DFT results

Calculations on Zn2SnSe2Te in Imm2 with PBEsol yield a density of 6.652 g/cm³, a mean distance to the nearest neighbour of 2.730 Å, a lattice constant a of 3.978 Å, a lattice constant b of 5.646 Å, a lattice constant c of 11.89 Å and a mean distance from the Zn site to its 6 nearest neighbours of 2.778 Å.
Calculations on intermetallic RhCuAl6 in P-6m2 (at 2.5 GPa) with WC yield a volume of 15 Å³ per atom.